Calculated properties

[r²SCAN+SOC] barium lanthanum sulfide Ba2LaS3 in P-3m1, keeping the Ca2LaS3 lattice: density of states within about 0.2 eV of the Fermi level = 0.249 states/eV per atom
[WC] intermetallic CaZn4 in I4/mmm: density of states within about 0.2 eV of the Fermi level = 0.493 states/eV per atom
[optB86b-vdW] Ag2In2Se3S in Pm, +1% strain applied along the [010] axis: density of states within about 0.2 eV of the Fermi level = 0.057 states/eV per atom
[OFR2] TiPdCuIn in F-43m: density of states within about 0.2 eV of the Fermi level = 0.508 states/eV per atom, mean Fermi velocity = 3.459 10⁵ m/s
[AM05] TiNiSi in P63mc: density of states within about 0.2 eV of the Fermi level = 0.316 states/eV per atom
[vdW-DF2] W2SiGe in P2/m: density of states within about 0.2 eV of the Fermi level = 0.792 states/eV per atom, mean Fermi velocity = 5.073 10⁵ m/s
[BLYP] intermetallic Y2NiZn in Fm-3m: density of states within about 0.2 eV of the Fermi level = 0.651 states/eV per atom, mean Fermi velocity = 4.310 10⁵ m/s
[HSE12s] intermetallic MgYIr2In2 in P-3m1: density of states within about 0.2 eV of the Fermi level = 0.335 states/eV per atom
[r2SCAN] PrCrO3 in R-3c: density of states within about 0.2 eV of the Fermi level = 1.048 states/eV per atom, spin polarisation near the Fermi level = 100 %, largest spin moment on one atom = 2.361 μB [expt.: PrCrO3 (Pnma): ordered moment 2.46 μB (for Cr, 4.2 K)]
[r²SCAN+SOC] Mg2La2Li2Si3Ge in C2: density of states within about 0.2 eV of the Fermi level = 0.435 states/eV per atom
[WC] intermetallic ZrTaGa in Imma: density of states within about 0.2 eV of the Fermi level = 0.788 states/eV per atom
[LDA] YPt2B2C in I4/mmm: density of states within about 0.2 eV of the Fermi level = 0.358 states/eV per atom
[HSE06] delafossite PtCoO2, under biaxial strain of -1.5% in the (10-10) plane: density of states within about 0.2 eV of the Fermi level = 0.056 states/eV per atom, energy relative to the unstrained cell = 8.653 meV/atom, mean in-plane stress, positive in tension = -9.506 GPa
[MS-PBEl] Fe5Ga in Cmmm, +1.6% biaxial strain in the (001) plane, other dimensions held: density of states within about 0.2 eV of the Fermi level = 0.587 states/eV per atom, spin polarisation near the Fermi level = -22.85 %, largest spin moment on one atom = 2.651 μB
[optB88-vdW] HgPb3S3Se in Pmmm: density of states within about 0.2 eV of the Fermi level = 0.093 states/eV per atom
[PBEsol] intermetallic WVRh6 in P-6m2: density of states within about 0.2 eV of the Fermi level = 0.633 states/eV per atom, shear modulus (Hill average) = 157.4 GPa, Young's modulus (Hill average) = 402.8 GPa, elastic constant C11 = 525.9 GPa, elastic constant C12 = 191.8 GPa, elastic constant C13 = 181.2 GPa